Simulation summary

According to DFT-r2SCAN, Sn3Ni2 (P6_3/mmc) has a bulk modulus B_0 of 107 GPa.

At the DFT-r2SCAN level, GaHo3O6 (Cmc2_1) shows a bulk modulus B_0 of 160 GPa.

According to DFT-r2SCAN, SnMo3Nb3Si (R3) has a bulk modulus B_0 of 213 GPa.

According to r2SCAN+rVV10, BiK2RbSe3 (P2_13) has a bulk modulus B_0 of 17 GPa.